With harmonic transition-state theory on optB88-vdW//rev-vdW-DF2, we obtain for the splitting of surface-bound HCOOH into surface-bound CHOH and O on the ruthenium (101̄5) surface already carrying 1.8 ethylcyclopentadienyl ligands per square nanometer (1.69 nm² cell) (remark: the same calculation in rev-vdW-DF2 missed its lab check on clean surfaces' barriers; an adsorbed state may be short-lived) a log10 of the forward rate constant in s⁻¹ (200 °C) of 4.5, a log10 of the forward rate constant in s⁻¹ (300 °C) of 5.9 and a log10 of the forward rate constant in s⁻¹ (400 °C) of 6.9.

With PBEsol ΔSCF on r2SCAN+rVV10 geometries, we obtain for a Cl atom (bonded to 2 Al) of intact adsorbed Al2Cl6 on bare Cu(111) (coverage 1.14 per nm²) (remark: not checked against measurements; partly dissociated, with a bond stretched by over 18%; at best metastable, as a reacted form is lower) a core-level Cl 2p3/2 binding-energy shift (relative to Cl bonded to 2 Al in gaseous Al2Cl6, after adding the adsorbate-free surface's work function) of -2.55 eV.

With HSE06 on r2SCAN geometries, we obtain for a Ga atom (bonded to 4 O at 1.82 to 1.89 Å) (the higher in coupling of 2 such) in amorphous gallium zinc oxide with an atomic Ga:Zn ratio of 5:1 (defect-free, quenched sample 7) (remark: such values missed their lab check; a learned potential made the glass) a quadrupole coupling C_Q of ⁷¹Ga of 19.6 MHz.

Calculations on Hf_La-v_La in A-type lanthanum sesquioxide (charge -1, spin 1/2, about C1 symmetry) with PBEsol on HSE06 geometries (remark: this charge is never the stable one; not fully relaxed) yield a net spin on all the Hf atoms of 0.00 electrons, a net spin on all the La atoms of 0.00 electrons and a net spin on all the O atoms of 1.00 electrons.

With LAK on r2SCAN geometries, we obtain for an O atom (bonded to 2 In, 1 Ga and 1 Zn; 2.64 Å from the defect) at an O vacancy (charge 0; the missing O was bonded to 1 In, 1 Ga and 2 Zn; nearest metals Ga at 1.4 Å, Zn at 1.6 Å, Zn at 1.7 Å, In at 2.7 Å and Zn at 3.3 Å) in a-In–Ga–Zn–O with cation ratio In:Ga:Zn = 5:1:6 (remark: such values missed their lab check; a learned potential made the glass) a quadrupole coupling C_Q of ¹⁷O of 3.28 MHz.

Calculations on the band of the O-H stretch of hydrogen-bonded OH bonded to Si (the lower in wavenumber of 2 such; one mode per cell) at the reacting site before the step O-H* + O-Si(nPr)Cl2* → (O)2Si(nPr)Cl* + HCl (earlier: Si(nPr)Cl3 binds at O-H and loses Cl as HCl) on amorphous SiO₂ slab bearing 4.1 OH per square nanometer of surface (1.5 nm² cell) with r2SCAN+rVV10 (remark: such values missed their lab check in r2SCAN+rVV10; one small patch, and a learned potential made the glass; rough for a hydrogen-bonded group) yield an anharmonic wavenumber (Morse estimate) of 3238 cm-1.

Calculations on a Ga vacancy near the interface of pseudomorphic Al0.25Ga0.75N on GaN(0001) (6.2 Å into the GaN from interface 1, the Ga face, (0001), of GaN against Al0.25Ga0.75N, at a site bonded to 4 N) with r2SCAN (remark: one site in one model; a broken-symmetry spin state; the same calculation in HSE06 missed its lab check) yield an effective correlation energy U (charge 0) of 0.90 eV.

With r2SCAN+rVV10, we obtain for polar orthorhombic (Pca21) Hf0.5Zr0.5O2 with Sn on 6.25% of the cation sites (clamped to the polar phase's (111) plane at 0% biaxial strain, in its own lowest orientation, one quasi-random Hf15Zr15Sn2O64 cell) a volume per cation site of 33.49 Å³ and a mean in-plane stress (positive if tensile) of -0.2 GPa.

Calculations on an O atom (bonded to 4 Zn at 1.94 to 2.00 Å) in amorphous indium zinc oxide with an atomic In:Zn ratio of 1:5 (defect-free, quenched sample 6) with HSE06 on r2SCAN geometries (remark: such values missed their lab check; a learned potential made the glass) yield a quadrupole coupling C_Q of ¹⁷O of 1.54 MHz.

With r2SCAN+rVV10, we obtain for the etch step (*Ge)SiH2(OH) + HCl(g) → *GeH + SiH2Cl(OH)(g) (HCl breaking the last Si-Ge back bond) on H-terminated Ge(111) (one H per surface Ge atom) (1.25 nm² cell) (remark: this method missed its lab check on barriers) an activation barrier (from the adsorbed state) of 1.28 eV, a transition-state energy (relative to the separated reactants) of 0.97 eV and a reverse barrier (from the adsorbed products) of 1.84 eV.

With HSE06, we obtain for interstitial H inside the layer of free-standing monolayer GaS (remark: not checked against measurements) a binding energy of the free neutral atom to the sheet (positive if bound) of 0.58 eV.

Calculations on an interstitial oxygen impurity just beneath the (111) face of platinum (the most weakly bound atom of an adsorbed layer of 4.2 O atoms/nm² (2 per cell), with the others left on the surface, most stable site up to 2.15 Å deep) with RPBE on rescaled rev-vdW-DF2 geometries (remark: the same calculation in rev-vdW-DF2 missed its lab check on pure metals) yield an energy relative to O on the surface of 1.34 eV.

Calculations on a Mo atom (bonded to 6 F, and to As of the surface) of intact adsorbed MoF6 on bare GaAs (110) substrate (coverage 0.74 per nm²) with r2SCAN on r2SCAN+rVV10 geometries yield a Bader charge of Mo (ground state) of 2.88 e.

With r2SCAN on HSE06 geometries, we obtain for the Ni_Si defect in zinc-blende SiGe (an ordered alloy, charge -1, spin 1/2, about Cs symmetry, nucleus: Si with 4 Ge at 2.40 to 2.43 Å, 3.71 Å from the atom with the most spin, mean of 2 alike) (remark: not the lowest state that a search found; not HSE06's ground state; the isotropic part lacks core polarization) an isotropic ²⁹Si hyperfine coupling a of -19.2 MHz and an axial ²⁹Si hyperfine coupling b (A∥ = a + 2b) of -1.99 MHz.

Calculations on the aqueous cleavage of the Si-Si bond of Si(OH)3-SiH2PH2 (a cluster model of phosphorus-doped silicon) by water (3 further explicit waters, in pure water, associative path) with ωB97M-V/SMD//B3LYP-D4 (remark: this method missed its lab check; the change with temperature is unreliable) yield a Gibbs energy barrier at 80 °C (largest rise from the reactants or any minimum reached first) of 104.7 kJ/mol, a log10 of the Eyring rate per bond in s⁻¹ (80 °C, in pure water) of -2.6, a Gibbs energy barrier at 160 °C (largest rise from the reactants or any minimum reached first) of 119.7 kJ/mol and a log10 of the Eyring rate per bond in s⁻¹ (160 °C, in pure water) of -1.5.

Calculations on HCOOH(ads) → COOH(ads) + H(ads) on Ir(111) at a CH₂CHCH₂ precoverage of 2.9 nm⁻² (1.03 nm² cell) with RPBE//rev-vdW-DF2 (remark: any barrier to entering the layer is left out) yield an energy of the transition state relative to the gas-phase reactant of 1.41 eV.

Calculations on an O atom (neighbours In at 2.12 Å (which has 5 O), In at 2.15 Å (5 O), In at 2.21 Å (5 O), In at 2.58 Å (7 O)) in amorphous indium gallium oxide with an atomic In:Ga ratio of 3:1 (defect-free, quenched sample 5, 1 eV broadening, energy scale calibrated to ZnO's measured peak) with LAK with a full core hole on r2SCAN geometries (remark: not checked against measurements; a learned potential made the glass) yield a peak cross-section of the O K-edge absorption (1st of 4 peaks) of 0.97 Mb, a peak cross-section of the O K-edge absorption (2nd of 4 peaks) of 0.80 Mb, a peak cross-section of the O K-edge absorption (3rd of 4 peaks) of 0.46 Mb and a peak cross-section of the O K-edge absorption (4th of 4 peaks) of 0.43 Mb.

With r2SCAN+rVV10, we obtain for the reaction Si-O + H2S → Si-SH + H-O of one molecule with one Si-O bond in phosphosilicate glass (PSG) with P:Si = 1:8 (Si₃₂P₄O₇₄ model) (at one 1.63 Å bond picked for a low transition state, with the attacked Si bonded to 4 O, and the leaving O to 2 Si at an angle of 127° to the bond, in the product) (remark: the glass is a bond-switching model) a distance from the attacked Si to the leaving O of 2.90 Å, a distance from the attacked Si to the molecule's S of 2.15 Å, a distance from the molecule's S to the transferred H of 2.17 Å and a distance from the leaving O to the transferred H of 0.98 Å.

Calculations on a Ga atom (bonded to 4 O; 3.26 Å from the defect) at an O vacancy (charge +2; the missing O was bonded to 4 In; nearest metals In at 2.3 Å, In at 2.4 Å, In at 2.6 Å, In at 2.7 Å and Ga at 3.3 Å) in amorphous In-Ga-Zn oxide (In:Ga:Zn = 3:2:1) with LAK on r2SCAN geometries (remark: such values missed their lab check; a learned potential made the glass; the structure isn't a minimum in HSE06; the sign means little, as η is near 1) yield a quadrupole coupling C_Q of ⁷¹Ga of 28.6 MHz.

With r2SCAN+rVV10, we obtain for a freestanding (001)-oriented tetragonal HfO₂ (P42/nmc) thin film with a thickness of 6 cation layers (indexed on a 3.6 × 3.6 × 5.2 Å cell, with 1 × (O replaced by 2 Cl) on each face per 25 Å² cell) (remark: not checked against measurements; the bare film is only metastable; it may have no barrier to the lower form; only metastable) an energy change from the bare film (per O replaced by 2 Cl, taking up HCl and giving off H2O, negative if favorable) of -0.364 eV and a change in ionisation energy from the bare film (from the bulk band edge, mean of both faces) of 0.94 eV.

Calculations on Si2H6 adsorbed on Si-terminated TaSi2(10-12) precovered with 7.9 Br per nm² (1.53 nm² cell) with r2SCAN+rVV10//rev-vdW-DF2 (remark: the same calculation in rev-vdW-DF2 missed its lab check on clean surfaces; the surface itself rearranges; it may split as it lands; an adsorbate has partly split; the layer has a lower arrangement that the search missed; may include a further rebuilding of the surface; it binds differently on the clean surface) yield a change in adsorption energy from the clean surface (positive if weaker) of 1.29 eV.

With r2SCAN ΔSCF on HSE06 geometries, we obtain for a Si atom (bonded to 1 O at 1.66 Å and 2 C at 1.88 Å; 1.8 Å from the defect's centre; 0.9 Å into the 4H-SiC from the interface at the Si face (0001) of 4H-SiC) at a C vacancy (charge 0; 1.3 Å into the 4H-SiC from the interface at the Si face (0001) of 4H-SiC) in a stack of 4H-SiC slab with SiO₂-covered polar surfaces (remark: atoms' shifts narrowly missed their lab check; one small model of the interface; atoms move off their sites; the frozen core made Si's shifts 12% too large in test molecules) a core-level Si 2p binding-energy shift (relative to the same atom without the defect) of -0.28 eV.

Calculations on C substituting for Hf near the a-HfO₂/a-SiO₂ interface (0.1 Å into the amorphous SiO2 from interface 2, at a site bonded to 7 O) with r2SCAN (remark: one site in one model; shallow levels aren't counted; includes a wider rearrangement of the stack; its depth differs with its charge) yield a stable charge with the Fermi level at the VBM of amorphous HfO2 of 2 e and a stable charge with the Fermi level at the CBM of amorphous HfO2 of -4 e.

With r2SCAN+rVV10 on rescaled PBEsol geometries, we obtain for the A step, running along a close-packed direction and exposing a square microfacet, on Ti-terminated (111) terraces of titanium(III) nitride (TiN) in Fm3̄m (unreconstructed, one layer high, from the vicinal (113) surface with terraces 4.3 Å wide, lowest-energy edge termination in PBEsol at midway chemical potentials, whose least coordinated atom is N with 3 neighbours, with 1.3 more N atoms per period than the crystal and its terraces would have) (remark: this method missed its lab check; the unreconstructed terrace may be unstable against steps) a step formation energy per period (chemical potentials midway between the pure elements' limits) of -1031 meV, a step formation energy per length (chemical potentials midway between the pure elements' limits) of -344.4 meV/Å, a step formation energy per period (Ti-rich, at pure Ti's chemical potential) of 1696 meV and a step formation energy per period (N-rich, at pure N's chemical potential) of -3759 meV.

Calculations on the near-interfacial S_Si defect with H incorporated in SiO₂-on-Si(001) (4.0 Å into the Si from interface 1) with HSE06 (remark: one site in one model; not checked against measurements) yield a binding energy (positive if bound) relative to a free H atom (charge +1 before and after) of 2.90 eV, a binding energy (positive if bound) relative to a free H atom (charge 0 before and after) of 2.65 eV, a binding energy (positive if bound) relative to a free H atom (Fermi level at the VBM of Si) of 2.74 eV, a binding energy (positive if bound) relative to a free H atom (Fermi level at mid-gap of Si) of 2.90 eV and a binding energy (positive if bound) relative to a free H atom (Fermi level at the CBM of Si) of 2.68 eV.

With ωB97M-V/C-PCM//B3LYP-D4, we obtain for hydrolysis of the In–As bond in the InAs cluster model In(OH)₂(H₂O)-AsH₂ by H2O in aqueous solution (3 further explicit waters, in pure water, hydrolysis) (remark: this method missed its lab check; the metal has fewer neighbors than in many solids, so may react far more easily than its film; the metal may hold too few waters; ωB97M-V's barriers on metals are below measured ones) a Gibbs energy barrier at 25 °C (largest rise from the reactants or any minimum reached first) of 126.1 kJ/mol and a log10 of the Eyring rate per bond in s⁻¹ (25 °C, in pure water) of -9.3.

With DD-RSH-CAM, we obtain for the Siᵢ defect in rock-salt lead monoselenide in Fm3̄m a distance from the Si atom to its nearest neighbour, Se (charge +4) of 2.29 Å and a distance from the Si atom to its nearest neighbour, Se (charge +2) of 2.31 Å.

With PBEsol ΔSCF on r2SCAN+rVV10 geometries, we obtain for a C atom (bonded to H and 2 C; one of 3 alike) of intact adsorbed pyridine on hydroxylated α-Al2O3(0001), with 5.1 terminal OH and 5.1 bridging OH per nm² (coverage 0.73 per nm²) (remark: a bond of the surface opens) a core-level C 1s binding energy (from the vacuum level of the adsorbate-free surface, calibrated to one measured line) of 291.38 eV.

Calculations on the gas-phase oxidative addition of CH₃OH to Pt(CH₃)₂(CO) to form PtH(CH₃O)(CH₃)₂(CO) with ωB97M-V//ωB97X-D3(BJ) (remark: this method missed its lab check on transition metals' reaction enthalpies; a species has a lower, rearranged form; the path may end in a higher isomer of the product) yield a reaction enthalpy at 298 K of 45.4 kJ/mol, a Gibbs energy of reaction at 100 °C and 1 bar of 110.4 kJ/mol, a Gibbs energy of reaction at 200 °C and 1 bar of 127.7 kJ/mol, a Gibbs energy of reaction at 300 °C and 1 bar of 144.7 kJ/mol and a Gibbs energy of reaction at 400 °C and 1 bar of 161.6 kJ/mol.

With HSE06 at r2SCAN's lattice, we obtain for B_Ga-Beᵢ in wurtzite gallium mononitride in P6₃mc (charge 0, C1 but nearly Cs symmetry, local vibrational mode: the highest of 13, mainly a stretch of N-B) a harmonic wavenumber of 1211 cm-1.

With r2SCAN+rVV10, we obtain for a gain peak (mostly the umbrella of CH3 bonded to Si) in the infrared difference spectrum (after less before, reacting groups only, field normal to the surface, 20 cm-1 line width) of the step SiH3CH3(g) → SiH2CH3* + H* (at neighbouring atoms of two dimers in one row (bare Ge and bare Ge)) on bare Si(001)-2×1 (2.4 nm² cell) (remark: not checked against measurements; the product may have lower forms) an infrared intensity gained (per cell, as that of one line of the same height) of 2.1 km/mol.

Calculations on Nb on Ga's site in Ga7AlAs8 in F-43m (an ordered alloy, on the 4a site with 4 As neighbours at a mean 2.46 Å) with r2SCAN with HSE06 band edges (remark: a charge may not be stable) yield a highest stable charge of 2 e.